With RPBE ΔSCF on r²SCAN+rVV10 geometries, we obtain for a surface Ru atom (bonded to 3 H and 9 Ru, and to C of the adsorbate; 0.3 Å above the adsorbate-free surface's top heavy atom) beside intact adsorbed CF3 on Ru(0001) surface with a monolayer of hydrogen adsorbed at fcc hollow sites (coverage 0.99 per nm²) (remark: its lab check passed, but had no case like this; at best metastable, as a reacted form is lower) a core-level Ru 3d5/2 binding energy (from the Fermi level, calibrated to one measured line) of 279.94 eV and a core-level Ru 3d5/2 binding-energy shift (relative to the substrate's own line) of -0.06 eV.